DFT results

According to RPBE//rev-vdW-DF2, CH3 adsorbed on Ir(211) already carrying 1.8 CH2CHCH2 adsorbates per square nanometre (periodic surface cell of 1.09 square nanometres) (remark: the same calculation in rev-vdW-DF2 missed its lab check on clean surfaces) has an adsorption energy ΔE_ads (exothermic negative) of -1.96 eV and an adsorption energy penalty vs. the clean surface (positive = weaker binding) of 0.22 eV.